| Formula | Space group | Case | Theory | Remark | Calculated energy gap [eV] | lab value |
|---|---|---|---|---|---|---|
| ordered GaTe₀.₅S₀.₅ | P4/mmm, tetragonal | - | HSE06 hybrid DFT | - | 0.00 | - |
| C₄H₄N₈O₂ | P2₁/c, monoclinic | ε_[001] = -1.2%, uniaxial | HSE06+D3 | - | 3.45 | - |
| ordered MgSn₀.₅Si₀.₅N₂ | Ama2, orthorhombic | - | HSE06 hybrid DFT | - | 2.17 | - |
| In₃BP₄ | Amm2, orthorhombic | - | WC | doubtful: the gap is so narrow that the bands may be crossed or inverted | 0.08 | - |
| TaFeB | Cmcm, orthorhombic | at p = 8 GPa | HSE06 hybrid DFT | - | 0.00 | - |
| ordered CdSe₀.₃₇₅Te₀.₆₂₅ | P3m1, trigonal | - | HSE06 hybrid DFT | - | 1.10 | - |
| ordered Ba₀.₇₅Sr₀.₂₅CuO₂ | Cm, monoclinic | biaxially strained by +3% in the (010) plane | rSCAN | - | 0.00 | - |
| La₂Au₃Sn₆ | I4mm, tetragonal | cell parameters taken from La₂Cu₃Sn₆ | r2SCAN meta-GGA | - | 0.00 | unstrained La2Au3Sn6 (La2Zn3Ge6 type, Cmcm): band gap 0 eV (a metal, no gap) |
| ordered Mg₀.₅Zn₀.₂₅Hg₀.₂₅Se | Cm, monoclinic | uniaxial [100] strain of +2%, laterally clamped | DD-PBE0 | - | 1.82 | - |
| Ga₅C₃N | P6₃mc, hexagonal | - | BEEF-vdW | - | 0.22 | - |
| Hf2Ni2AlAs | I-42d | -1% uniaxial strain along [001] | evGW@r²SCAN | - | 1.12 | - |
| Ti₂Rh₂Co₂ZnAl | P4̄m2, tetragonal | - | HSE06 hybrid DFT | - | 0.00 | - |
| Sb₄MnSe₈ | R3̄m, rhombohedral | - | HSE06 hybrid DFT | - | 0.00 | - |
| Y₂Pt₃PdAl₂ | P3m1, trigonal | uniaxial [0001] strain of -1.5%, laterally clamped | HSE06 hybrid DFT | - | 0.00 | - |
| Pb₅SO₈ | P2₁/c, monoclinic | +2% (001) biaxial strain, out-of-plane dimension fixed | HSEsol+SOC | - | 3.17 | - |
| Hf₄O | Pm3̄m, cubic | - | WC | - | 0.00 | - |
| BaC₂ | C2/c, monoclinic | - | HSE06 hybrid DFT | - | 3.30 | - |
| Cs₂ZnS₂ | Ibam, orthorhombic | cell parameters taken from Rb₂ZnS₂ | r2SCAN meta-GGA | - | 3.30 | - |
| Mn2CrTiS6 | R3 | - | HSE06 hybrid DFT | not the ground state | 0.00 | - |
| CaCr₂In₄ | I4/mmm, tetragonal | - | optB86b-vdW+SOC | not the ground state | 0.00 | - |
| HfTa₂Fe₃ | P4/mmm, tetragonal | - | r2SCAN meta-GGA | - | 0.00 | - |
| Nb₂MoNi | Fm3̄m, cubic | - | DFT-LDA | - | 0.00 | - |
| NbCo₂ | P6₃/mmc, hexagonal | +1.6% (0001) biaxial strain, out-of-plane dimension fixed | DFT (PBEsol) | - | 0.00 | unstrained NbCo2 (MgCu2 type, Fd-3m): band gap 0 eV (a metal, no gap) |
| PbMg2Se2Te | P3m1 | - | HSE06 hybrid DFT | - | 1.14 | - |